Computed values

AgNiCrF6 (space group P-31c) / r²SCAN+U / fluorine 2p occupation number per atom: 5.7 / occupied F 2p band centre relative to the VBM: -4.61 eV
PuSbSe$_{4}$Tl$_{2}$ (space group P2/m, monoclinic), Mössbauer signal from 121Sb nuclei / r²SCAN+rVV10 / isomer shift (IS) at the Sb site relative to InSb: -7.81 mm/s / Mössbauer quadrupole coupling of antimony: 1.55 mm/s / V$_{zz}$(Sb): -3.53 ×10²¹ V/m² / asymmetry parameter η of the Sb EFG tensor: 0.94
CuNpO$_{6}$Pb$_{2}$ (space group C2/m, monoclinic) / DFT-r2SCAN / energy offset ΔE to the next same-spin valence band: 0.16 eV
CsK$_{2}$O$_{4}$Re (space group I-4, tetragonal) / DFT-r2SCAN / volume per atom: 21 A^3/atom